Simulation summary

According to RPBE+SOC, a two-dimensional (2D) nanosheet of Hf₃ZrSe₈ has a VBM depth below vacuum of 5.3 eV.
According to PBEsol, a two-dimensional (2D) nanosheet of arsenous iodide (biaxially strained in plane by +2%) has a VBM depth below vacuum of 6.2 eV.
According to HSE06, a two-dimensional (2D) nanosheet of Ga₂SeS (remark: doubtful) has a VBM depth below vacuum of 6.5 eV.
According to PBEsol, a two-dimensional (2D) nanosheet of Sb₄Se₃Te₃ (biaxially strained in plane by +1.5%) has a VBM depth below vacuum of 5.3 eV.
According to PBEsol, a sheet of GeTe has a VBM depth below vacuum of 4.1 eV.
According to HSE03, a sheet of TiZr2S6 (+2.4% uniaxial strain in its plane, at right angles to a shortest lattice vector, other dimensions held) has a VBM depth below vacuum of 6.6 eV.
According to WC, a two-dimensional (2D) nanosheet of GeBiSbTe₄ (biaxially strained in plane by +3%) (remark: doubtful) has a VBM depth below vacuum of 4.8 eV.
According to PBE, a two-dimensional (2D) nanosheet of As₂SeS₂ (biaxially strained in plane by +2%) has a VBM depth below vacuum of 5.8 eV.
According to r2SCAN, a sheet of GeSe has a VBM depth below vacuum of 4.2 eV.
According to PBEsol, a two-dimensional (2D) nanosheet of Ge₄NF₄Cl (remark: doubtful) has a VBM depth below vacuum of 5.3 eV.
According to PBE, a two-dimensional (2D) nanosheet of InGaS₂ has a VBM depth below vacuum of 6.3 eV.
At the PBE level, a two-dimensional (2D) nanosheet of BiSbSe₂Te shows a VBM depth below vacuum of 5.5 eV.